InAl2N3 (Cmc21), element: N by r2SCAN => average N 1s screening shift 1.08 eV
barium zinc orthosilicate (BaZnSiO4) (P63), (11-20) surface plane by r2SCAN => specific surface energy 1.06 J m-2
TaNbO4 (C2/m), interstitial H by r2SCAN, against HSE06's band edges => donor depth below E_c 0.59 eV, depth of the deepest CTL from the closest band edge 0.35 eV, energy of the defect's acceptor level (E_VBM = 0) 0.35 eV, formation energy of interstitial H⁺ with the Fermi level at the valence band maximum 1.18 eV
MgZn2O3 (Cmc21) by r2SCAN+rVV10 => magnetic moment per atom 0.00 μ_B/atom
rock-salt rubidium bromide by r2SCAN => E_form -1.99 eV atom⁻¹; vs expt.: formation enthalpy -394.59 kJ/mol, or -2.0448 eV/atom (298 K)
Sc2Mo3O12 (Pbcn) by r2SCAN+U => mean atomic volume 18.2 A^3/atom
PrEu2 (I4/mmm), (105) surface plane by r2SCAN => specific surface energy 0.62 J m-2
Zr2ZnAl3 (R-3m), (11-20) surface plane by r2SCAN => work function φ 4.19 eV
NaMnGe (P4/nmm) by r2SCAN => maximum atomic magnetic moment μ_max 3.92 μB, saturation magnetisation μ_0M_s 0.70 T, Fermi-level spin polarization magnitude 21 %, energy by which FM order is favored over the best competing order 19 meV per magnetic atom
LaGaAl3 (I4mm) by r2SCAN, from the Fermi surface => average Drude plasma frequency 5.07 eV
LaPt5Ge2 (Immm) by r2SCAN => magnetic moment per atom 0.00 μ_B/atom
orthorhombic LaYO3 (Pnma) by HSE06 => calculated lowest direct bandgap 6.34 eV, calculated E_g (with SOC) 6.31 eV
chalcopyrite zinc tin phosphide by an optimally tuned hybrid (PBE-based) => SR exact-exchange weight from optimal tuning 21.5 %, spatial spread of the Wannier orbital on which the hybrid functional is tuned 3.05 Å²
europium(II) metaborate (EuB2O4) (Pbcn) by HSE06 => calculated lowest direct bandgap 2.47 eV
2H-SiC (P63mc), Ni on Si's site by the study of a defect (r2SCAN, against HSE06's band edges) => defect formation energy E_f (E_F at midgap, most favorable chemical potentials) 4.01 eV
K2AuHg (P21/m), (10-2) surface plane by r2SCAN => specific surface energy 0.24 J m-2
W2Ni3Si (P63/mmc), (11-21) surface plane by r2SCAN => specific surface energy 3.16 J m-2
HfPd (Cmcm) by r2SCAN => shear modulus of elasticity 35 GPa, Young's modulus (Y) 97 GPa
cadmium diarsenide (CdAs2) (I4122) by DD-RSH-CAM with spin-orbit coupling => calculated bandgap difference (lowest direct − fundamental, DD-RSH-CAM) 0.51 eV
Ba3GaAs3 (Cmce) by r2SCAN+rVV10 => E_form -1.24 eV atom⁻¹
CaTm2Se4 (P2/m) by HSE06 (remark: 4f levels left out) => calculated energy band gap 1.99 eV
ordered TiGe0.25Si1.75 (P-1) by r2SCAN => E_form -0.52 eV atom⁻¹
niobium germanium carbide MAX phase, spin-restricted by r2SCAN => theoretical density 7.82 g cm⁻³, energy of cohesion 6.69 eV atom⁻¹, N(E_F) 0.326 per eV per atom; vs expt.: Nb2GeC (P63/mmc): density 7.7 g/cm³ (theoretical density from lattice parameters)
Ni20Sn3B6 (Fm-3m), (111) surface plane by RPBE => RPBE adsorption energy of H -0.58 eV